Simulation summary

With a learned potential, on a structure that the potential relaxed and DFT didn't, we obtain for orthorhombic CoMnSe3 (Pmn21, orthorhombic) a MLIP-relaxed volume (no DFT relaxation) of 18.52 Å^3/atom, a formation energy from a machine-learning potential on its own relaxed structure without DFT relaxation of -0.580 eV per atom and a ΔE_MLIP vs. competing phases (MLIP-relaxed, not DFT-relaxed) of 48 meV/atom.

Calculations on CaPdO2 (C2/m) with a learned potential, on a structure that the potential relaxed and DFT didn't yield a MLIP-relaxed volume (no DFT relaxation) of 12.92 Å^3/atom, a formation energy from a machine-learning potential on its own relaxed structure without DFT relaxation of -1.915 eV per atom and a ΔE_MLIP vs. competing phases (MLIP-relaxed, not DFT-relaxed) of 86 meV/atom.

With a learned potential, on a structure that the potential relaxed and DFT didn't, we obtain for triclinic BiSc3Te6 (P-1, triclinic) a MLIP-relaxed volume (no DFT relaxation) of 30.93 Å^3/atom, a formation energy from a machine-learning potential on its own relaxed structure without DFT relaxation of -1.079 eV per atom and a ΔE_MLIP vs. competing phases (MLIP-relaxed, not DFT-relaxed) of 27 meV/atom.

Calculations on triclinic Mg3MoN4 (P-1, triclinic) with a learned potential, on a structure that the potential relaxed and DFT didn't yield a MLIP-relaxed volume (no DFT relaxation) of 11.32 Å^3/atom, a formation energy from a machine-learning potential on its own relaxed structure without DFT relaxation of -0.773 eV per atom and a ΔE_MLIP vs. competing phases (MLIP-relaxed, not DFT-relaxed) of 84 meV/atom.